First-principles data

When an O atom (in C2CoO2; bonded to C; one of 2 alike) of the adsorbed product of the step O-H* + CoCp(CO)2 → O-Co(CO)2* + CpH on hydroxylated (0001) surface of α-Al2O3 with a bridging OH density of 15.3 nm⁻² (coverage 0.73 × 10¹⁴ cm⁻²) is calculated with r2SCAN+rVV10 (remark: the product may have lower forms), the d(O–C) is 1.15 angstrom and the height relative to the topmost heavy atom of the surface before adsorption is 3.5 angstrom.